First-principles data

gaseous IrCl2Br⁻ (doublet, anion of: bromodichloroiridium) was studied in PBE0-D3(BJ)//ωB97X-D3(BJ) (remark: a ground state's spin is unsure), where its electronic energy of the quartet relative to the doublet equals 0.11 eV.